First-principles data

trigonal CsGa(SeO4)2 in P-3, No. 147 was studied in r2SCAN shifted to the HSE06 gap, where its no(589 nm) equals 1.70 and its refractive index for 589 nm light polarised parallel to the c-axis equals 1.69.